Compound  Space group  Case  Functional  Remark  Result  experimental value
ramsdellite TiO2  Pnma  +2.4% biaxial strain in the (100) plane, other dimensions held  DD-RSH-CAM  -  calculated band gap Eg 5.12 eV  TiO2 (TiO2(B)): band gap = 3.0 eV (n-type)
Tl2SiCl6  Fm-3m  -  HSE  -  calculated density 4.454 g cm⁻³; mean NN distance 2.501 Å; lattice parameter a 9.895 Å; avg. NN distance at the Tl site (12 neighbors) 3.508 Å  -
YWN3 (yttrium tungsten nitride)  R3c, rhombohedral  -1% uniaxial deformation along [11-20]  rev-vdW-DF2  -  volume per atom 12.1 Å3/atom  -
BaSi2 (barium silicide)  P6/mmm, hexagonal  -  HSE  -  DOS within ~0.2 eV of EF 0.455 states/eV per atom; ⟨vF⟩ 7.091 10⁵ m/s  -
InGaP2 (indium gallium phosphide)  Cmmm, orthorhombic  -  r²SCAN  -  calculated density 4.234 g cm⁻³; mean NN distance 2.413 Å; lattice parameter a 9.599 Å; b-axis lattice constant 10.06 Å; unit-cell parameter c 4.006 Å; average distance d_avg from Ga to the 4 nearest atoms 2.383 Å  -
Sr3Na3AsSb2  P-62m, hexagonal  -  HSE  -  frequency of the lowest Γ-point optical mode (negative values denote imaginary frequencies) 84.12 cm-1  -
Ti2GaP (titanium gallium phosphide)  Cmcm, orthorhombic  -  r²SCAN  without LO-TO splitting  ω_max(Γ) 432 cm-1  -
Sc2AuO2 (scandium gold oxide)  I4/mmm, tetragonal  -  GGA-PBEsol  -  compression modulus 114 GPa  -
rhombohedral NbKO3  -  +1.5% shear, axes [11-20] and [1-100]  r²SCAN  -  calculated minimum direct energy gap 3.625 eV  -
Mg2ZnN2 (magnesium zinc nitride)  I4/mmm, tetragonal  ε_biax = -1.2% in the (100) plane  r²SCAN  -  volume per atom 11.6 Å3/atom  -
B2PSb  R3m, rhombohedral  +1% uniaxial deformation along [11-20]  M06-SX  -  calculated band gap Eg 0.79 eV  -
RuRhCdSn intermetallic  F-43m, cubic  same cell size and shape as RuRhZnSn  HSE  -  calculated band gap Eg 0.00 eV  -